Computed values

Crystal; Symmetry; Method; Spin splitting between the valence band edges [eV]; Energy separation between the spin-up and spin-down conduction band minima [eV]
PaSc₃Rb₃Te₈; R3̄m; r²SCAN+rVV10; 0.70; 0.06
VMgAc₂O₆; R3̄; r²SCAN+U; 1.48; 0.66
Na3VF6; P21/c; r²SCAN+U; 3.57; 1.23
GdLiNa₂I₆; C2; r²SCAN+rVV10; 0.08; 0.77